Calculations on Y4SnSb2Se in P2/m with r²SCAN+rVV10 yield a permittivity at 633 nm (ε1) of 6.9 and a permittivity at 633 nm (ε2) of 11.